Computed values

HISS gives an N vacancy near the interface of pseudomorphic Al0.25Ga0.75N on GaN(0001) (1.6 Å into the Al0.25Ga0.75N from interface 2, the N face, (000-1), of GaN against Al0.25Ga0.75N, at a site bonded to 1 Al + 3 Ga, Fermi level at the VBM of GaN, against N2 molecules) (remark: one site in one model; not checked against measurements) a formation energy (charge +3) of -0.22 eV, a formation energy (charge +2) of 0.68 eV, a formation energy (charge +1) of 1.51 eV, a formation energy (charge 0) of 5.12 eV and a formation energy (charge -1) of 8.90 eV.
DD-PBE0 predicts that F_O in a-InGaZnO4 (at an O site originally bonded to Ga at 1.92 Å, Zn at 2.00 Å, Ga at 2.11 Å, In at 2.25 Å, Fermi level at the conduction band minimum, against ½F2 and ½O2) (remark: a learned potential made the glass; not checked against measurements; one site in one model) has a formation energy (charge +1) of -0.49 eV and a formation energy (charge -1) of 0.21 eV.
DD-PBE0 gives interstitial O in non-crystalline In-Ga oxide of metal ratio In:Ga = 2:1 (where the defect of charge 0 is a peroxide species, first O coordinated to Ga at 1.98 Å and In at 2.26 Å, second to In at 2.22 and 2.24 Å, E_F at the bottom of the conduction band, with respect to 1/2 O2) (remark: a learned potential made the glass; not checked against measurements, and a related check on crystals missed; one site in one model) a formation energy (charge 0) of 0.95 eV and a formation energy (charge -2) of -1.22 eV.
r2SCAN+rVV10//rev-vdW-DF2 gives Ta(C2H4)F4 adsorbed on Al-terminated Al3Ta(110) (remark: the same calculation in rev-vdW-DF2 missed its lab check; some starts fell apart, so it may be short-lived) a formation energy (against Ta(s), CH4(g), HF(g) and H2(g)) of -5.11 eV.